According to r²SCAN, Cr3TlS5 (C2/m, #12) (absolute temperature 300 K) has an a-axis lattice thermal conductivity of 1.2 W/mK, a lattice thermal conductivity along [010] of 6.2 W/mK and a κ_lat (c axis) of 1.9 W/mK.

At the r2SCAN+U level, VSF3 (P21/c) (at 300 K) shows an a-axis lattice thermal conductivity of 1.3 W/mK, a lattice thermal conductivity along [010] of 2.0 W/mK and a κ_lat (c axis) of 1.9 W/mK.

According to r²SCAN, 2H-NbLiS2 (absolute temperature 600 K) has a lattice heat conductivity of 6.2 W/mK, a κ_lat without phonon-isotope scattering of 6.2 W/mK, a lattice thermal conductivity at a crystallite size of 100 nm of 5.1 W/mK, a phononic thermal diffusivity of 2.5 mm²/s, a heat capacity at constant volume (C_v) of 2.51 MJ/(m³ K) and an anharmonic phonon line width in % of frequency (heat-capacity-weighted average) of 4.4.

According to r²SCAN, MnSr6N5 (P63/mcm, #193) (absolute temperature 300 K) has a lattice heat conductivity of 2.6 W/mK, a κ_lat without phonon-isotope scattering of 2.6 W/mK, a lattice thermal conductivity at a crystallite size of 100 nm of 1.9 W/mK, a phononic thermal diffusivity of 1.5 mm²/s, a heat capacity at constant volume (C_v) of 1.76 MJ/(m³ K) and an anharmonic phonon line width in % of frequency (heat-capacity-weighted average) of 3.3.

According to r²SCAN, YOS (Cmce, #64) (absolute temperature 300 K) has a lattice heat conductivity of 6.5 W/mK, a κ_lat without phonon-isotope scattering of 6.6 W/mK, a lattice thermal conductivity at a crystallite size of 100 nm of 5.2 W/mK, a phononic thermal diffusivity of 3.1 mm²/s, a heat capacity at constant volume (C_v) of 2.11 MJ/(m³ K) and an anharmonic phonon line width in % of frequency (heat-capacity-weighted average) of 1.9.

At the r²SCAN level, Hf7CeO16 (P1, #1) (absolute temperature 600 K) shows an a-axis lattice thermal conductivity of 3.4 W/mK, a lattice thermal conductivity along [010] of 3.5 W/mK and a κ_lat (c axis) of 3.3 W/mK.

In experiments on ZnSe (F-43m), the thermal conductivity is 0.19 W/(cm K) (300 K, lattice part). According to r²SCAN, 4H-zinc selenide (absolute temperature 300 K) has a lattice heat conductivity of 15 W/mK, a κ_lat without phonon-isotope scattering of 16 W/mK, a lattice thermal conductivity at a crystallite size of 100 nm of 7.0 W/mK, a phononic thermal diffusivity of 8.9 mm²/s, a heat capacity at constant volume (C_v) of 1.73 MJ/(m³ K) and an anharmonic phonon line width in % of frequency (heat-capacity-weighted average) of 0.95.

At the r²SCAN level, BiGd3O7 (P-1, #2) (absolute temperature 600 K) shows a lattice heat conductivity of 1.8 W/mK, a κ_lat without phonon-isotope scattering of 1.8 W/mK, a lattice thermal conductivity at a crystallite size of 100 nm of 1.5 W/mK, a phononic thermal diffusivity of 0.67 mm²/s, a heat capacity at constant volume (C_v) of 2.73 MJ/(m³ K) and an anharmonic phonon line width in % of frequency (heat-capacity-weighted average) of 6.8.